Computed values

compound, symmetry, theory, remark, energy relative to the composition-weighted average of HgZn2SSe2 and HgCd2SSe2 in their Cm forms [meV per atom]
Hg2ZnCd3S2Se4, P1, LDA, doubtful: it includes the strain energy of another functional's geometry, 2.625